Ti2MnPt2CoAl2 (C2); DFT (r2SCAN) (remark: not the ground state; doubtful); heat of formation -0.8 eV per atom
BaFeNiP$_2$ (F222, #22); hybrid DFT (HSE06) (remark: doubtful: the cell isn't fully relaxed); heat of formation -0.8 eV per atom
CoSbS (P21/c); PET-OMat-S (machine-learned potential); heat of formation -0.4 eV per atom
Pt$_3$Ni$_5$ (P4/mmm, #123); AM05 (remark: doubtful: it includes the strain energy of another functional's geometry); heat of formation 0.0 eV per atom
HfNbIr$_6$ (Fm$\bar{3}$m, #225); DFT (r2SCAN); heat of formation -0.8 eV per atom
MnV2S6 (C2/m); DFT (LDA) (remark: doubtful: it includes the strain energy of another functional's geometry); heat of formation -0.9 eV per atom
CuO$_2$ (P4$_2$/mnm, #136); DFT (LDA); heat of formation -0.3 eV per atom
Mg$_2$YAsO$_6$ (R3, #146), R3 order with 23% unlike pairs; hybrid DFT (HSE06); heat of formation -2.5 eV per atom
Ta$_3$Al$_4$ (Immm, #71); rev-vdW-DF2 (remark: doubtful: it includes the strain energy of another functional's geometry); heat of formation -0.2 eV per atom
SiBi$_4$Se$_7$ (P$\bar{3}$m1, #164); DFT (LDA); heat of formation -0.3 eV per atom
YRu$_2$Zn$_3$ (P6/mmm, #191); OFR2 (remark: doubtful: it includes the strain energy of another functional's geometry); heat of formation -0.2 eV per atom
Ag$_3$InGa$_2$Se$_6$ (I$\bar{4}$, #82); SOGGA11 (remark: doubtful: it includes the strain energy of another functional's geometry); heat of formation -0.3 eV per atom
Co$_3$Pd (P6$_3$/mmc, #194), spins ferromagnetic; MS2 (remark: doubtful: it includes the strain energy of another functional's geometry); heat of formation 0.0 eV per atom
ZnSe (P6$_3$mc, #186), started as P63mc (form 1); SevenNet-l3i5 (machine-learned potential); heat of formation -0.7 eV per atom [expt.: ZnSe (F-43m): formation enthalpy = -159.1 kJ/mol (298 K)]
Be2Sn2P3As (C2); DFT (PBEsol); heat of formation -0.2 eV per atom
HfTi$_2$Zn$_2$Al$_2$ (C2/m, #12); r2SCAN+SOC (remark: doubtful: it includes the strain energy of another functional's geometry); heat of formation -0.4 eV per atom